| crystal | case | method | remark | result |
|---|---|---|---|---|
| α-cristobalite SiO2(101) with 4.9 Q³ silanols/nm² | N atom (in C12H16HfN; bonded to 2 H and Hf; accepting 2 H bonds from O) of the adsorbed product of the step O-Hf(MeCp)2(OMe)* + NH3 → O-Hf(MeCp)2(NH2)* + MeOH (earlier: Hf(MeCp)2Me(OMe) binds at O-H and loses Me as CH4), coverage 0.61 × 10¹⁴ cm⁻² | r²SCAN+rVV10 | the product may have lower forms | bond length N-H 1.01 Å; bond length N-Hf 2.11 Å; shortest hydrogen-bond length from H to its acceptor (accepted from O) 1.95 Å; height above the adsorbate-free surface's top heavy atom 1.8 Å |
| β-Si3N4 (0001) facet functionalized with NH2 at 6.0/nm² and NH at 6.0/nm² | N atom (in C2H10HfN3; bonded to 2 H and Hf; one of 2 alike) of the adsorbed product of the step N-Hf(NH2)(NMe2)2* + NH3 → N-Hf(NH2)2(NMe2)* + HNMe2 (earlier: Hf(NMe2)4 binds at N-H and loses NMe2 as HNMe2, then NH3 replaces the grafted group's NMe2 with NH2, releasing HNMe2), coverage 0.67 × 10¹⁴ cm⁻² | r²SCAN+rVV10 | the product may have lower forms | bond length N-H 1.01 Å; bond length N-Hf 2.05 Å; height above the adsorbate-free surface's top heavy atom 2.8 Å |
| hydroxylated m-HfO2(-111) slab with 2.3 singly coordinated and 2.3 bridge-bonded OH groups per nm² of surface | N atom (bonded to H, N and C; donating an H bond to O) of intact adsorbed benzotriazole, coverage 0.76 × 10¹⁴ cm⁻² | r²SCAN+rVV10 | - | bond length N-H 1.08 Å; bond length N-N 1.34 Å; bond length N-C 1.35 Å; hydrogen-bond length from H to its acceptor (donated to O) 1.49 Å; height above the adsorbate-free surface's top heavy atom 1.3 Å |
| AlN(10-10) with one NH2 on each surface Al atom and one H on each surface N atom | surface N atom (bonded to H and Al, and to Al of the adsorbate; accepting an H bond from N; 0.2 Å below the adsorbate-free surface's top heavy atom) beside the adsorbed product of the step N-H* + N-AlEt2* → (N)2AlEt* + C2H6 (earlier: AlEt3 monomer binds at N-H and loses Et as C2H6), coverage 1.08 × 10¹⁴ cm⁻² | r²SCAN+rVV10 | the product may have lower forms | bond length N-H 1.02 Å; bond length N-Al 1.85 Å; bond length N-Al (to the adsorbate) 1.91 Å; hydrogen-bond length from H to its acceptor (accepted from N) 1.93 Å |